## ThCr2Si2-type ScCo2Si2
r2SCAN results
3d orbital population per Sc atom (occupied states): 1.9
Sc 3d-band center vs. E_F (occupied states): -2.43 eV
3d orbital population per Co atom (occupied states): 8.0
Co 3d-band center vs. E_F (occupied states): -2.18 eV
3p orbital population per Si atom (occupied states): 3.1
Si 3p-band center vs. E_F (occupied states): -3.98 eV

## Ga2 La1 Pd1 (No. 65)
r2SCAN results
absorption cross section per particle volume (C_abs/V) for a small sphere immersed in water, 400 to 700 nm: 24 μm²/μm³
absorption cross section per particle volume (C_abs/V) for a small sphere immersed in water, 700 to 1350 nm: 5.3 μm²/μm³

## Ba1 Cu2 Se2 (No. 70)
r2SCAN shifted to the HSE06 gap results
calculated absorption onset relative to the band gap: 0.13 eV
photon energy at which the direct absorption coefficient reaches 10 μm⁻¹: 2.33 eV
α_dir(589 nm): 5.3 per μm
ideal PCE at 0.5 μm absorber thickness (direct transitions only): 26.0 %

## Pt1 Se1 Te2 Y4 (No. 10)
r2SCAN+rVV10 results
principal EFG component V_zz at the Se site: -2.02 ×10²¹ V/m²
EFG asymmetry parameter η at the Se site: 0.19